Ba<sub>3</sub>ZnP<sub>2</sub>S (P4/mmm)
functional: PET-MAD-S 1.6 (machine-learned potential)
bulk elastic modulus: 38 GPa

ordered CaS<sub>0.5</sub>Se<sub>0.5</sub> (P-6m2)
functional: DFT-LDA
ΔE<sub>f</sub>: -2.15 eV atom⁻¹